Simulation summary

When In substituting for Mg (site 3 of 3) in Mg2ZrPt3 in P-3m1 (1 in 12) is calculated with PBEsol, the energy of substitution is 0.5 eV.
When a Ni_Rh center in tetragonal RhIrAl4 in P4/mmm, No. 123 (1/4 substitution) is calculated with r2SCAN, the energy of substitution is 1.1 eV.
When orthorhombic BaMg2S3 in Immm, No. 71 is calculated with optB86b-vdW, the computed minimum direct band gap is 2.348 eV.
When monoclinic ordered Mg0.2Cd0.6Zn0.2S0.6Se0.4 in Cm, No. 8 is calculated with r2SCAN, the harmonic average of the effective mass of holes over crystal directions is 0.427 m_0 and the E_mix (ref. Cd4ZnS3Se2 and Mg4ZnS3Se2, both Cm) is 7.226 meV/atom.
We ran r2SCAN+rVV10 on a Cd_Mn center (next to 4 Co and 4 Mn) in cubic Mn2CoAl in F-43m, No. 216 (1/16 substitution) (remark: doubtful: the run may have ended in a false, metastable or unconverged electronic or spin state) and found that its net spin magnetic moment per cell is 59 Bohr magnetons and its max. atomic spin moment ms is 3.606 Bohr magnetons.
We ran PBEsol on a thin film exposing the (10-10) face of Sr2RhGa6 (about 10 Å thick, orientation given in the ordered crystal's axes, with tin in place of the outermost gallium) and found that its D(E) averaged from about 0.2 eV below to about 0.2 eV above EF is 0.405 states/eV per atom.
When a rhombohedral Fe2PtNi(11-20) slab in R-3m, No. 166 (3.9 Å slab) is calculated with MACE-MPA-0 (machine-learned potential), the surface formation energy is 2.0 J m⁻².
When a tetragonal Hf2Rh2In(101) slab in P4/mbm, No. 127 (10.3 Å slab) is calculated with HSE06, the E_vac − EF is 3.6 eV.
When an orthorhombic Si3C(001) slab in Cmcm, No. 63 (5.0 Å slab) is calculated with MS-PBEl, the D(E) averaged from about 0.2 eV below to about 0.2 eV above EF is 0.396 states/eV per atom.
When tetragonal TaRh in P4/nmm, No. 129 is calculated with HSE03, the D(E) averaged from about 0.4 eV below to about 0.4 eV above EF is 0.693 states/eV per atom.
When a Se_Te center (site 3 of 7) in monoclinic Cd5Hg2Te7 in Cm, No. 8 (1/21 substitution) is calculated with PET-OMAD-S (machine-learned potential), the energy of substitution is -0.2 eV.
We ran r2SCAN on a V_Li (q = 0) center (site 2 of 2) in monoclinic Li2MgIrO4 in P2/m, No. 10 (vs. pure elements, 32 atoms/cell) and found that its formation energy is 3.7 eV.
When an Al_La (q = 0) center (site 1 of 5) in tetragonal La14YAl in P4/mmm, No. 123 (32-atom supercell) is calculated with HSE06, the D(E) averaged from about 0.4 eV below to about 0.4 eV above EF is 1.156 states/eV per atom.
When Heusler MnCo2Ge is calculated with vdW-DF, the D(E) averaged from about 0.4 eV below to about 0.4 eV above EF is 0.393 states/eV per atom, the spin polarization near the Fermi level is 68.60 % and the max. atomic spin moment ms is 2.951 Bohr magnetons. When it is measured, the ordered moment is 3.61 μB (for Mn, spin moment, neutron scattering).
We ran HSE06 on an orthorhombic HfSbTe(100) slab in Immm, No. 71 (7.7 Å slab) and found that its computed band gap is 0.0 eV.
When monoclinic AgMnO2 in C2/m, No. 12 is calculated with vdW-DF-C09 (remark: not the ground state), the D(E) averaged from about 0.2 eV below to about 0.2 eV above EF is 0.090 states/eV per atom, the spin polarization near the Fermi level is 43.08 % and the max. atomic spin moment ms is 3.623 Bohr magnetons.
We ran PET-OMat-S (machine-learned potential) on RuRhCo in I4mm and found that its volume is 13 Å3/atom.
We ran HSE06 on orthorhombic CoPS in Pmn2_1, No. 31 and found that its computed minimum direct band gap is 1.899 eV.
We ran r2SCAN+rVV10 on a monoclinic Y4PdNi(001) slab in C2/c, No. 15 (10.2 Å slab) and found that its surface formation energy is 1.2 J m⁻².
We ran r2SCAN on rhombohedral BeZn4S3Te2 in R3m, No. 160 and found that its cell length a is 3.959 Å and its c lattice constant is 48.68 Å.
We ran HSEsol on the (001) surface of Rh5NiIn6 in P2/m (6.8 Å film) and found that its computed band gap is 0.0 eV.
When the (0001) surface of Rh7Pt2 in P-31m (13.2 Å film) is calculated with r2SCAN, the mean nearest-neighbor separation is 2.680 Å, the film thickness (nucleus to nucleus) is 11.01 Å and the minimum nearest-neighbour distance is 2.668 Å.
When a neutral Pt-on-Se antisite (site 2 of 3) in Pt3TeS2Se3 in P3m1 (36-atom cell) is calculated with r2SCAN, the D(E) averaged from about 0.4 eV below to about 0.4 eV above EF is 0.210 states/eV per atom.
We ran PBEsol on monoclinic Mn3FeB4 in Pm, No. 6 and found that its computed band gap is 0.0 eV.
We ran PBEsol on YGe2TaO8 in I-4m2 and found that its low-frequency dielectric constant is 15.
When monoclinic Ga3PAs2 in Pm, No. 6 is calculated with PBEsol, the formation energy is -0.3 eV atom⁻¹.
We ran r2SCAN+D3(BJ) on a Pt_i (q = 0) center in monoclinic Pt5PdSe12 in C2/m, No. 12 (36-atom supercell) and found that its largest displacement magnitude among host-lattice atoms is 1.403 Å.
When tetragonal Ga5NP4 in I-4, No. 82 is calculated with r2SCAN, the formation energy is -0.5 eV atom⁻¹.
We ran HSE06 on tetragonal Zr8Rh in I4/mmm, No. 139 and found that its computed band gap is 0.0 eV.
We ran PBEsol on an orthorhombic WAs2(010) slab in Cmc2_1, No. 36 (17.6 Å slab) and found that its D(E) averaged from about 0.2 eV below to about 0.2 eV above EF is 0.385 states/eV per atom.
We ran LDA on tetragonal BaMgPt2Al in I-4m2, No. 119 (remark: doubtful: it includes the strain energy of another functional's geometry) and found that its formation energy is -0.8 eV atom⁻¹.
When a Nb_Ta center in trigonal Ba3MgTa2O9 in P-3m1, No. 164 (1/6 substitution) is calculated with DD-RSH-CAM, the computed largest Eg near the Fermi energy is 6.004 eV and the computed energy separation between the highest filled and lowest empty states is 6.004 eV.